Calculated properties

Calculations on Li$_{Al}$ in alpha-Al$_2$O$_3$ (M$_{tot}$ = 0 μ_B at q = 0, M$_{tot}$ = 1 μ_B at q = -1) with HISS (remark: one vibration describes it poorly; such barriers missed their lab check, and real ones can be far lower) yield a ΔE$_b$ for hole capture, q = -1 (classical, from potential energy curves along the configuration coordinate) of 0.79 eV.
With HISS, we obtain for F on O's site next to a vacancy of O in α-quartz SiO2 (space group P3221) (net spin 0 μB at charge +3 and 1 μB at charge +2, in a metastable form at charge +2) (remark: one charge is never the lowest (negative U); the pair isn't bound at some charges; an unsure charge correction; one vibration describes it poorly; from an extrapolated curve; such barriers missed their lab check, and real ones can be far lower) a classical electron trapping barrier from configuration-coordinate potential energy curves, defect charge +3 before capture of 0.07 eV and a Marcus activation energy for electron capture by the defect in charge state +3 of 0.21 eV.
With r2SCAN, we obtain for interstitial H in wurtzite BeO (space group P63mc) (net spin 0 μB at charge +1 and 1 μB at charge 0, in a metastable form at charge 0) (remark: one charge is never the lowest (negative U); from an extrapolated curve; such barriers missed their lab check, and real ones can be far lower) a classical electron trapping barrier from configuration-coordinate potential energy curves, defect charge +1 before capture of 0.03 eV, a Marcus activation energy for electron capture by the defect in charge state +1 of 0.04 eV and a Marcus hole-capture barrier, q = 0 of 0.58 eV.
Calculations on the B$_{C}$-As$_{Si}$ complex in 4H-SiC (on the quasi-cubic site of C and the quasi-cubic site of Si, net spin 1 μB at charge +1 and 0 μB at charge 0) with DD-r2SCAN (remark: the carrier changes its orbital on the way; from an extrapolated curve; such barriers missed their lab check, and real ones can be far lower) yield a ΔE$_b$ for hole capture, q = 0 (classical, from potential energy curves along the configuration coordinate) of 0.00 eV.
Calculations on Pt on Si's site next to interstitial Li in diamond cubic Si (space group Fd-3m) (net spin 0 μB at charge +1 and 1 μB at charge 0) with r2SCAN (remark: the spin is unsure; from an extrapolated curve; such barriers missed their lab check, and real ones can be far lower) yield a classical electron trapping barrier from configuration-coordinate potential energy curves, defect charge +1 before capture of 0.54 eV and a ΔE$_b$ for hole capture, q = 0 (classical, from potential energy curves along the configuration coordinate) of 0.19 eV.
Calculations on Y$_{Ti}$ in rutile TiO$_2$ (space group P4$_2$/mnm, No. 136) (M$_{tot}$ = 1 μ_B at q = 0, M$_{tot}$ = 0 μ_B at q = -1) with DD-r2SCAN (remark: depends on the cell's size; the host also self-traps holes; from an extrapolated curve; such barriers missed their lab check, and real ones can be far lower) yield a ΔE$_b$ for hole capture, q = -1 (classical, from potential energy curves along the configuration coordinate) of 0.15 eV and a Marcus hole-capture barrier, q = -1 of 0.16 eV.
Calculations on Va$_{Sc}$ in bixbyite Sc$_2$O$_3$ (scandium site having 6 oxygen neighbours, mean distance 2.12 Å, excess of spin-up over spin-down worth 1 μB at charge -2 and 0 μB at charge -3) with r2SCAN (remark: one charge is never the lowest (negative U); such barriers missed their lab check, and real ones can be far lower) yield a classical electron trapping barrier from configuration-coordinate potential energy curves, defect charge -2 before capture of 1.33 eV.
With HSE06, we obtain for Ta$_{Hf}$ in HfZrO$_4$ (space group Pc, No. 7) (M$_{tot}$ = 0 μ_B at q = -3, M$_{tot}$ = 1 μ_B at q = -4) (remark: such barriers missed their lab check, and real ones can be far lower) a classical electron trapping barrier from configuration-coordinate potential energy curves, defect charge -3 before capture of 0.19 eV.
With DD-r2SCAN, we obtain for In$_{P}$ in zinc-blende InP (M$_{tot}$ = 2 μ_B at q = 0, M$_{tot}$ = 1 μ_B at q = -1) (remark: from an extrapolated curve; such barriers missed their lab check, and real ones can be far lower) a classical electron trapping barrier from configuration-coordinate potential energy curves, defect charge 0 before capture of 0.05 eV and a ΔE$_b$ for hole capture, q = -1 (classical, from potential energy curves along the configuration coordinate) of 0.76 eV.
Calculations on Bi$_{Y}$ in bixbyite Y$_2$O$_3$ (yttrium site having 6 oxygen neighbours, mean distance 2.28 Å, excess of spin-up over spin-down worth 1 μB at charge +1 and 0 μB at charge 0) with r2SCAN (remark: one charge is never the lowest (negative U); the host also self-traps holes; from an extrapolated curve; such barriers missed their lab check, and real ones can be far lower) yield a ΔE$_b$ for hole capture, q = 0 (classical, from potential energy curves along the configuration coordinate) of 0.01 eV.
With HISS, we obtain for Au$_{Al}$ in wurtzite AlN (space group P6$_3$mc, No. 186) (M$_{tot}$ = 3 μ_B at q = +1, M$_{tot}$ = 2 μ_B at q = 0) (remark: such barriers missed their lab check, and real ones can be far lower) a ΔE$_b$ for hole capture, q = 0 (classical, from potential energy curves along the configuration coordinate) of 0.40 eV and a Marcus hole-capture barrier, q = 0 of 0.41 eV.
With DD-r2SCAN, we obtain for the N$_{i}$-Fe$_{Ga}$ complex in wurtzite GaN (total magnetization (μB): 3 for q = +1, 4 for q = 0, metastable minimum for q = +1) (remark: may be a broken-symmetry spin state; such barriers missed their lab check, and real ones can be far lower) a classical electron trapping barrier from configuration-coordinate potential energy curves, defect charge +1 before capture of 0.63 eV, a Marcus activation energy for electron capture by the defect in charge state +1 of 0.49 eV, a ΔE$_b$ for hole capture, q = 0 (classical, from potential energy curves along the configuration coordinate) of 0.64 eV and a Marcus hole-capture barrier, q = 0 of 0.50 eV.